According to DFT-HSE06, RbCuCdSe2 in Cmme, no. 67 has a calculated Eg^dir of 2.98 eV and a calculated fundamental gap including spin–orbit effects of 2.62 eV.

According to DFT-HSE06, CsNaF3 in C2/m, no. 12 has a calculated Eg^dir of 2.64 eV and a calculated fundamental gap including spin–orbit effects of 2.58 eV.